Calculated properties

Na₂C₂O₄N₈·3H₂O (space group C2)
functional: r2SCAN
strongest Raman line: 1394 cm-1
strongest Raman line percent of area: 23
strongest Raman line efficiency: 780 ×10⁻⁹ per cm per sr
total Raman efficiency: 3400 ×10⁻⁹ per cm per sr
mean electronic permittivity: 2.86

BeSiAsP (space group Cc)
functional: r2SCAN
strongest Raman line: 278 cm-1
strongest Raman line percent of area: 20
strongest Raman line efficiency: 1300 ×10⁻⁹ per cm per sr
total Raman efficiency: 6400 ×10⁻⁹ per cm per sr
mean electronic permittivity: 9.19

CsAu₃Se₂ (space group P3̄m1)
functional: r²SCAN+rVV10 and r²SCAN
strongest Raman line: 212 cm-1
strongest Raman line percent of area: 76
strongest Raman line efficiency: 1500 ×10⁻⁹ per cm per sr
total Raman efficiency: 2000 ×10⁻⁹ per cm per sr
mean electronic permittivity: 6.09

Zn8Se7S (space group F-43m)
functional: r2SCAN
strongest Raman line: 172 cm-1
strongest Raman line percent of area: 28
strongest Raman line efficiency: 15 ×10⁻⁹ per cm per sr
total Raman efficiency: 51 ×10⁻⁹ per cm per sr
mean electronic permittivity: 6.28

HgBeS₂ (space group Cm)
functional: r2SCAN
strongest Raman line: 63 cm-1
strongest Raman line percent of area: 34
strongest Raman line efficiency: 2600 ×10⁻⁹ per cm per sr
total Raman efficiency: 7500 ×10⁻⁹ per cm per sr
mean electronic permittivity: 6.72

Ru2CrGe (space group Fm-3m)
functional: r2SCAN
strongest Raman line: 243 cm-1

Bi3GaS6 (space group Cmc21)
functional: r²SCAN+rVV10 and r²SCAN
strongest Raman line: 196 cm-1
strongest Raman line percent of area: 14
strongest Raman line efficiency: 1800 ×10⁻⁹ per cm per sr
total Raman efficiency: 13000 ×10⁻⁹ per cm per sr
mean electronic permittivity: 11.01

PrP₃O₉·3H₂O (space group P6̄)
functional: r2SCAN
strongest Raman line: 3683 cm-1
strongest Raman line percent of area: 14
strongest Raman line efficiency: 41 ×10⁻⁹ per cm per sr
total Raman efficiency: 300 ×10⁻⁹ per cm per sr
mean electronic permittivity: 2.52